Compound & Space group & Theory & Remark & Bulk over shear modulus & Longitudinal sound speed [km/s] & Transverse sound speed [km/s] & Mean sound speed [km/s] & Debye temperature [K] & Minimum lattice thermal conductivity [W/(m K)] \\
\hline
C14H8CuN6O2 & P-1 & r²SCAN+rVV10 & - & 2.37 & 3.62 & 1.88 & 2.10 & 290 & 0.88 \\
La2Zn & I4/mmm & DFT (r2SCAN) & metallic, and in good metals electrons carry most of the heat & 1.54 & 3.28 & 1.94 & 2.14 & 205 & 0.41 \\
Ir3MgW2 & P4/mmm & DFT (r2SCAN) & metallic, and in good metals electrons carry most of the heat & 1.67 & 4.98 & 2.87 & 3.19 & 386 & 0.98 \\
Au2Sc3Zn2 & Cmmm & DFT (r2SCAN) & metallic, and in good metals electrons carry most of the heat & 2.51 & 4.21 & 2.15 & 2.41 & 272 & 0.68 \\
PdGeRuO6 & P42nm & DFT (r2SCAN) & - & 2.28 & 7.55 & 3.97 & 4.44 & 609 & 1.8 \\
Ca8Ir2Sn & C2 & DFT (r2SCAN) & metallic, and in good metals electrons carry most of the heat & 2.09 & 3.61 & 1.95 & 2.18 & 205 & 0.42 \\
Al4Au3La2Ni & P-4m2 & DFT (r2SCAN) & metallic, and in good metals electrons carry most of the heat & 3.19 & 4.14 & 1.95 & 2.19 & 240 & 0.60 \\
C6TaV5 & C2/m & DFT (r2SCAN) & metallic, and in good metals electrons carry most of the heat & 1.37 & 8.93 & 5.44 & 6.00 & 849 & 2.5 \\
Ag4Ga2Y & Cmmm & DFT (r2SCAN) & metallic, and in good metals electrons carry most of the heat & 4.15 & 3.84 & 1.64 & 1.85 & 207 & 0.56 \\
CaO6V2Y & Pc & r²SCAN+U & - & 1.92 & 8.08 & 4.48 & 4.99 & 668 & 1.9 \\
BiSb2Y3 & P-3m1 & r²SCAN+rVV10 & metallic, and in good metals electrons carry most of the heat & 1.62 & 4.20 & 2.44 & 2.71 & 260 & 0.52 \\
PrMn4Al8 & I4/mmm & DFT (r2SCAN) & metallic, and in good metals electrons carry most of the heat & 1.20 & 6.47 & 4.06 & 4.47 & 529 & 1.3 \\